Simulation summary

- amorphous InGaZnO4, In atom (bonded to 5 O; to 6 O without the defect; 2.56 Å from the defect) at an O vacancy holding one H (charge -1; as H on metal; the missing O was bonded to 3 In and 1 Ga; nearest metals In at 2.1 Å, In at 2.3 Å, Ga at 2.4 Å, In at 2.6 Å and Ga at 3.7 Å): r²SCAN (remark: not checked against measurements; a learned potential made the glass; metals trap two of the electrons, and in HSE06 such forms are almost never as stable as charge +1; without the cell's charged background, about 0.2 eV higher per unit of positive charge; with the core hole its sign may differ) In 1s BE shift (initial state only) vs. mean In BE of the defect-free film 0.19 eV, initial-state chemical shift of the In 1s XPS binding energy from the same atom's defect-free value -0.17 eV